Simulation summary

- o-HfO₂ [No. 29], Y–vacancy complex (Y_Hf–V_O), charge +2, spin 1/2, on the O site with 3 Hf at a mean 2.10 Å, about C1 symmetry, nucleus: O with 2 Hf at 2.11 to 2.13 Å, 1 O at 2.30 Å and 1 Y at 2.34 Å, with the most spin: HSE (remark: the electron may be partly the host's own) isotropic ¹⁷O hyperfine coupling a -56.5 MHz, axial ¹⁷O hyperfine coupling b (A∥ = a + 2b) -91.6 MHz, quadrupole coupling eQVzz/h of ¹⁷O -9.64 MHz, field-gradient asymmetry η 0.15, net spin on the atom (in its Voronoi cell) 0.582 electrons, net s spin on the atom (in its PAW sphere) 0.011 electrons
- α-Al₂O₃ [No. 167], Y–vacancy complex (Y_Al–V_O), charge -1, spin 1/2, about C1 symmetry, nucleus: O with 4 Al at 1.83 to 1.98 Å, 3.15 Å from the atom with the most spin: PBEsol on HSE06 geometries isotropic ¹⁷O hyperfine coupling a -41.0 MHz, axial ¹⁷O hyperfine coupling b (A∥ = a + 2b) -3.57 MHz, quadrupole coupling eQVzz/h of ¹⁷O 1.91 MHz, net spin on the atom (in its Voronoi cell) 0.035 electrons